DFT results

Crystal	Case	Functional	Remark	Result
α-cristobalite SiO2(101) with 4.9 NH2 per nm²	tetrakis(ethylmethylamido)hafnium adsorbed, 1.63 nm² cell	r²SCAN+rVV10	the slab has a lower form; the surface is metastable, as it has a lower form	adsorption-induced change in cell dipole moment, positive with the positive end outward -0.62 e Å; ΔE_ZPE of adsorption 0.07 eV; harmonic adsorption entropy at 250 °C and 1 bar -259 J/(mol K)
bare tungsten(110)	reaction Hf(NMe2)4 → C8H23HfN4* + H* (by C-H scission; Hf(NMe2)4 = tetrakis(dimethylamido)hafnium) at a full inhibitor layer of phenol (bound by phenol → C6H5O* + ½ H2; 2.7 per nm²), cell footprint 1.48 nm², gas pressure set to 10 Pa	transition-state theory on r²SCAN+rVV10	not checked against measurements; a product has no bond to the surface, and might desorb; with estimated vibrations	log10(k_−1/s⁻¹) for the reverse step at 250 °C 11.2
pristine (100) surface of TiN	Mo(CO)6 adsorbed on a full inhibitor layer of 1-hexyne (bound by BuCCH → C6H9* + ½ H2; 5.6 per nm²), less one molecule per cell,, in-plane cell area 1.78 nm²	transition-state theory on optB88-vdW//r²SCAN+rVV10	not checked against measurements; with estimated vibrations	Arrhenius activation energy of molecular desorption at 250 °C 0.68 eV; lg(k_des/s⁻¹), molecular desorption, T = 150 °C 8.3; lg(k_des/s⁻¹), molecular desorption, T = 250 °C 9.9; lg(k_des/s⁻¹), molecular desorption, T = 350 °C 10.9
Ge(100)-(2×1), with one H on each dimer atom	reaction Ge-H* + MoO2Cl2 → Ge-MoO2Cl* + HCl, 1.28 nm² cell	r²SCAN+rVV10	-	dTS(H–Cl) of the bond formed in the reaction 1.53 Å; dTS(Mo–Ge) of the bond formed in the reaction 2.74 Å; Ge–H separation at the saddle point for the bond that breaks 1.93 Å; lower bound on the imaginary frequency along the reaction coordinate at the transition state 399 1/cm
amorphous HfO2 with 6.7 OH per nm²	reaction O-H* + Hf(NMe2)4 → O-Hf(NMe2)3* + HNMe2 (Hf(NMe2)4 = tetrakis(dimethylamido)hafnium) at a full inhibitor layer of pinacolborane (bound by HBpin + H* → BC6H12O2* + H2; 3.3 per nm²), less one molecule per cell,, 1.19 nm² cell, gas at 10 Pa	transition-state theory on rev-vdW-DF2//r²SCAN+rVV10	not checked against measurements; a surface atom is drawn up, over an unknown barrier; an unconfirmed saddle; one patch of a glass that a learned potential made; with estimated vibrations	log10(k/s⁻¹) from the adsorbed state at 250 °C -18.1
bare ruthenium(0001)	reaction Rh(acac)3 → C15H20O6Rh* + H* (by C-H scission; Rh(acac)3 = tris(acetylacetonato)rhodium) at a full inhibitor layer of (dimethylamino)trimethylsilane (bound by SiMe3(NMe2) → SiC5H14N* + ½ H2; 1.9 per nm²), less one molecule per cell,, in-plane cell area 1.57 nm²	r²SCAN+rVV10	not checked against measurements; a higher saddle may lie on the way; an unconfirmed saddle	ΔETS (vs. separated reactants) -1.87 eV; ΔE‡ (from the adsorbed state) 0.23 eV; change in transition-state energy on inhibition, inhibited minus uninhibited, most favourable site on each surface 1.58 eV
bare copper(111)	reaction C12H28NSi* + H2O → SiMe2(nOct)(NMe2) + OH* at a full inhibitor layer of (dimethylamino)dimethyl(octyl)silane (bound by SiMe2(nOct)(NMe2) → SiC12H28N* + ½ H2; 1.3 per nm²), in-plane cell area 1.48 nm²	optB88-vdW//r²SCAN+rVV10	r2SCAN+rVV10 missed its lab check on layers' densities and losses	reaction energy with the products still adsorbed, referenced to the separated reactants -0.74 eV; overall reaction energy, separated reactants to separated products 1.15 eV; reaction energy from the separated reactants to the separated products, with the surface annealed 1.01 eV; ΔE_des (gaseous product) 1.89 eV
bare molybdenum(110)	MoCl5 adsorbed on a full inhibitor layer of benzenethiol (bound by PhSH → C6H5S* + ½ H2; 2.0 per nm²), less one molecule per cell,, in-plane cell area 1.54 nm²	optB88-vdW//r²SCAN+rVV10	not checked against measurements; its electronic state is in doubt	adsorption energy of the intact molecule, negative when bound -6.41 eV
beta-Si₃N₄ (0001) with 6.0 OH and 6.0 NH groups per nm²	reaction N-H* + Ru(C6H6)(chd) → N-Ru(chd)(C6H6·H)* (Ru(C6H6)(chd) = (benzene)(1,3-cyclohexadiene)ruthenium), in-plane cell area 1.50 nm²	r²SCAN+rVV10	this method missed its lab check on barriers; a lower path may exist; a structure isn't fully relaxed; other bonds change too; the saddle may be that of another motion; the slab has a lower form	ΔE‡ (from the adsorbed state) 3.31 eV; ΔETS (vs. separated reactants) 2.54 eV
a-Al₂O₃ slab with 7.2 surface OH per nm²	reaction [C6H5FN]* + MoCl5 → Cl* + [C6H5FN]MoCl4 at a full inhibitor layer of FC6H4NH2 (bound by FC6H4NH2 + OH* → C6H5NF* + H2O; 3.6 per nm²), cell footprint 1.11 nm², gas pressure set to 10 Pa	transition-state theory on r²SCAN+rVV10	not checked against measurements; from a constrained structure, not a true saddle; in the adsorbed product the ligand only bridges to the surface; one patch of a glass that a learned potential made; the adsorbed precursor is ionized, so this holds only at about one per cell; the constraint may raise the top; the slab has a lower form; with estimated vibrations	base-10 logarithm of the per-site net rate in s⁻¹ at 250 °C, assuming no competing reactions -7.8; base-10 logarithm of the per-site net rate in s⁻¹ at 400 °C, assuming no competing reactions -6.6; base-10 logarithm of the per-site net rate in s⁻¹ at 550 °C, assuming no competing reactions -5.8
silicon (100)-(2×1) surface in which every dimer carries one NH₂ group and one hydrogen atom (NH₂ always on the same side of the row)	MoCl5 adsorbed on a full inhibitor layer of butanethiol (bound by BuSH + NH2* → C4H9S* + NH3; 3.4 per nm²), less one molecule per cell,, in-plane cell area 1.18 nm²	transition-state theory on optB88-vdW//r²SCAN+rVV10	not checked against measurements; with estimated vibrations	Arrhenius activation energy of molecular desorption at 400 °C 1.27 eV; lg(k_des/s⁻¹), molecular desorption, T = 250 °C 5.4; lg(k_des/s⁻¹), molecular desorption, T = 400 °C 8.1; lg(k_des/s⁻¹), molecular desorption, T = 550 °C 9.9